Simulation summary

Compound; Symmetry; System; Theory; Result
Ti4C2PS; P-6m2; -; r²SCAN; "magnitude of CQ(S) 3.68 MHz; highest zero-field quadrupole resonance frequency of the S nuclei 1.84 MHz"
GdHTe; P-6m2, #187; -; HSE06; calculated Eg 2.36 eV
Pd3Mo2; I4/mmm, #139; -; r²SCAN; "unscreened Drude plasma energy 4.95 eV; smallest eigenvalue of the unscreened plasma frequency tensor 4.67 eV; lowest plasmon energy ħω_pl 9.18 eV; quasi-static Q_LSPR (−ε1/ε2) at 633 nm 0.45; solar absorptance of an opaque sample 30 %; daylight transmission at 10 nm thickness 16 %"
ZnRh4Ca2Sb3; P-4m2, #115; -; r²SCAN; "spectral width of the indefinite-permittivity range 0.00 eV; avg. Im ε_inter for λ from 800 to 2500 nm 33"
RbTlMgF4; I4mm; -; r²SCAN shifted to the HSE06 gap; "energy at which direct absorption first reaches 1 per micrometre 5.35 eV; calculated absorption onset relative to the band gap 0.00 eV; energy at which direct absorption first reaches 10 per micrometre 5.36 eV; optical absorption coefficient for vertical transitions at a wavelength of 589 nm 0.00 per μm; ideal solar cell efficiency for a 0.5 μm thick absorber with direct absorption only 0.0 %"
ZnHf5Sb3; P6_3/mcm, #193; -; r²SCAN; "interband ε2 at 0.5 eV 58; interband ε2 at 0.75 eV 46; interband ε2 at 1 eV 38; interband ε2 at 1.25 eV 33; interband ε2 at 1.5 eV 29; interband ε2 at 2 eV 23"
Cu4La2AsP3; P-4m2, #115; -; r²SCAN; "mean net atomic charge of La from Bader analysis 1.63 e; mean net atomic charge of Cu from Bader analysis 0.10 e; mean net atomic charge of As from Bader analysis -0.64 e; mean net atomic charge of P from Bader analysis -1.01 e"
Bi2Ni4Hf3Sb2; I-42m, #121; 121Sb Mössbauer spectroscopy; r²SCAN; "Sb isomer shift δ (vs. InSb) 2.27 mm/s; e²qQ for Sb -1.84 mm/s; EFG Vzz (Sb) 4.20 ×10²¹ V/m²; asymmetry parameter of the electric field gradient at Sb 0.84"
Ca2Sr2Sb2O; I4/mmm, #139; -; r²SCAN+rVV10; heat of formation -1.92 eV/atom
WTiGe; Pnma, #62; -; r²SCAN; avg. Im ε_inter for λ from 800 to 2500 nm 36
C18H24N4O8S2; P-1; -; r²SCAN+rVV10; heat of formation -0.39 eV/atom
PrK2I5; Pnma, #62; -; r²SCAN+rVV10 shifted to the HSE06 gap; "a-axis refractive index at 589 nm 2.08; refractive index along the b axis at 589 nm 2.11; nc(589 nm) 2.10"
NiFrAsO4; R-3, #148; -; r²SCAN+U shifted to the HSE06 gap; "n⊥c (λ = 589 nm) 1.80; nc(589 nm) 1.78"
Bi3Au2Ca3; Cmcm, #63; -; r²SCAN+rVV10; "Re εr at 633 nm wavelength 9.0; ε″(633 nm) 19"
Sn2InZr; P4/mmm, #123; -; r²SCAN; "σ_abs/V for a small spherical nanoparticle in water at λ = 400–700 nm 13 μm²/μm³; σ_abs/V for a small spherical nanoparticle in water at λ = 700–1350 nm 3.6 μm²/μm³"
C17H9Cl2NO3Pb; P-1, #2; -; r²SCAN+rVV10; energy separation between the two highest valence bands 0.03 eV
Er2HoLi3Te6; C2/m, #12; -; r²SCAN+rVV10; energy separation between the two highest valence bands 0.00 eV
C14H22N2NiO4S4; P-1; -; r²SCAN+rVV10; "magnitude of CQ(Ni) 48.2 MHz; highest zero-field quadrupole resonance frequency of the Ni nuclei 24.1 MHz"
Zr6InAl; P4/mmm; -; r²SCAN; ρλ product along the least favorable axis 17.6 ×10⁻¹⁶ Ω m²
Ga2Pt9Mg; P4/mmm, #123; -; r²SCAN; electronic DOS at the Fermi energy 0.72 per eV per atom
AlGa8In2; P4/mmm, #123; -; r²SCAN; "σ_abs/V for a small spherical nanoparticle in water at λ = 400–700 nm 4.7 μm²/μm³; σ_abs/V for a small spherical nanoparticle in water at λ = 700–1350 nm 1.2 μm²/μm³"
VTaPaO6; P-31c, #163; -; r²SCAN+U; "Bader volume averaged over Pa sites 15.8 Å3; Bader volume averaged over Ta sites 9.1 Å3; Bader volume averaged over V sites 11.3 Å3; Bader volume averaged over O sites 13.2 Å3"
TaN; P-62m; -; r²SCAN; "λ_dip (reflectance) 570 nm; reflectance at the local minimum of the reflection spectrum 41 %"
Ag2Pd4Ca; I4/mmm, #139; -; r²SCAN; "unscreened Drude plasma energy 4.18 eV; smallest eigenvalue of the unscreened plasma frequency tensor 3.87 eV; lowest plasmon energy ħω_pl 7.41 eV; quasi-static Q_LSPR (−ε1/ε2) at 633 nm 0.06; solar absorptance of an opaque sample 43 %; daylight transmission at 10 nm thickness 33 %"
C2H8AuBrN4S2; C2/c; -; r²SCAN+rVV10 shifted to the HSE06 gap; "energy at which direct absorption first reaches 1 per micrometre 3.83 eV; calculated absorption onset relative to the band gap 0.00 eV; energy at which direct absorption first reaches 10 per micrometre 3.87 eV; optical absorption coefficient for vertical transitions at a wavelength of 589 nm 0.00 per μm; ideal solar cell efficiency for a 0.5 μm thick absorber with direct absorption only 0.2 %"
Ti3Co4Sn; P4/mmm; -; r²SCAN; electronic DOS at the Fermi energy 0.39 per eV per atom
AlPd8Te2; C2/m, #12; -; r²SCAN; "interband ε2 at 3 eV 10; interband ε2 at 5 eV 6.2"
CuPd2Ni8; P-1, #2; -; r²SCAN; "ρλ product along the least favorable axis 10.0 ×10⁻¹⁶ Ω m²; current spin polarization 71 %"
KAgPuBr5; C2/c; -; r²SCAN+rVV10; "NN Ag–Br separation 2.67 angstrom; NN Pu–Br separation 2.85 angstrom; NN K–Br separation 3.20 angstrom"
La4RuRh2; C2/m; -; r²SCAN; second-order elastic constant C46 -1.7 GPa
C16H17ClO6; C2, #5; -; r²SCAN+rVV10; "density of states effective mass for electrons 8.6 m_0; effective density of states for electrons at T = 300 K 6.3e+20 per cm³; energy difference between the first and second conduction bands 0.00 eV; hole mass 42 m_0; mdh* 13 m_0; 300 K effective density of valence-band states NV 1.2e+21 per cm³"
RbGd2AgS4; Cmcm; -; r²SCAN+rVV10; "EFG Vzz (Gd) 4.13 ×10²¹ V/m²; asymmetry parameter of the electric field gradient at Gd 0.01; magnitude of CQ(Gd) 127 MHz; highest zero-field quadrupole resonance frequency of the Gd nuclei 63.5 MHz"